We ran DFT-HSE06 on substitutional carbon (C_O) with additional fluorine near the a-Al<sub>2</sub>O<sub>3</sub>/a-InGaZnO<sub>4</sub> heterointerface (depth in a-InGaZnO<sub>4</sub> = 1.2 Å, relative to interface 1) (remark: one site in one model) and found that its net spin moment of the cell at charge +3 is 0.00 μB.
We ran DFT-HSE06 on interstitial C near the interface of SiO<sub>2</sub> on the polar faces of 4H-SiC (2.1 Å into the amorphous SiO2 from interface 1, the Si face, (0001), of 4H-SiC against SiO2, bonded to 1 O at charge +2, bonded to 1 H + 1 O + 1 Si at charge -1) (remark: one site in one model; the defect moves or rebonds away from this site) and found that its net spin moment of the cell at charge +1 is 1 μB, its d(C–H), shortest bond of the C atom, q = +1 is 1.083 Å, its q<sub>IAO</sub>(C), charge state +1 is 0.16 e and its largest atomic Hirshfeld spin population, on C, charge state +1 is 0.59 μB.
When a single Ar atom on freestanding pristine hexagonal 2L-SiO<sub>2</sub> (in its well within the opening) is calculated with r²SCAN+rVV10, the total spin magnetic moment is 0.00 μB.
When an O vacancy plus added NH near the interface between amorphous HfO<sub>2</sub> and the amorphous In<sub>2</sub>O<sub>3</sub> beneath it (depth in a-In<sub>2</sub>O<sub>3</sub> = 0.6 Å, relative to interface 1) is calculated with DFT-HSE06 (remark: one site in one model; the passivant doesn't stay bonded at the defect), the net spin moment of the cell at charge +4 is 0.00 μB.
We ran DFT-HSE06 on isolated K adatom on an unsupported 1T-PtS<sub>2</sub> monolayer (remark: such sites, shapes and spins missed their lab check) and found that its μ<sub>spin</sub>, net, at charge +1 is 0.0 μB, its distance from K to the nearest S atom, charge state q = +1 is 3.31 Å, its h_K above the outer atomic plane (q = +1) is 2.61 Å, its Bader charge of the K atom in charge state +1 is 0.93 e, its μ<sub>spin</sub>, net, at charge 0 is 1 μB and its distance from K to the nearest S atom, charge state q = 0 is 3.10 Å.
We ran DFT-HSE06 on O vacancy near the amorphous Al<sub>2</sub>O<sub>3</sub>/amorphous InGaZn<sub>4</sub>O<sub>7</sub> interface (a-InGaZn<sub>4</sub>O<sub>7</sub> side, 1.0 Å from interface 1, local coordination 1 Al + 2 Ga + 1 Zn) (remark: one site in one model) and found that its net spin moment of the cell at charge +2 is 0.00 μB and its closest Ga–Ga distance across the vacancy at charge +2 is 4.86 Å.
We ran DFT-HSE06 on nitrogen vacancy near the interface of (0001)-oriented GaN with Al<sub>2</sub>O<sub>3</sub> (interface 1: Ga-polar GaN(0001) against Al<sub>2</sub>O<sub>3</sub>, site 1.5 Å into GaN with 4 Ga neighbours) (remark: one site in one model) and found that its net spin moment of the cell at charge -2 is 1 μB, its closest Ga–Ga distance across the vacancy at charge -2 is 2.65 Å and its largest atomic Hirshfeld spin population, on Ga, charge state -2 is 0.15 μB.
When K_ad on free-standing ML 2H-WS<sub>2</sub> is calculated with DFT-HSE06 (remark: a carrier spreads over the cell; such sites, shapes and spins missed their lab check), the μ<sub>spin</sub>, net, at charge 0 is 1 μB, the distance from K to the nearest S atom, charge state q = 0 is 3.13 Å, the h_K above the outer atomic plane (q = 0) is 2.51 Å and the Bader charge of the K atom in charge state 0 is 0.91 e.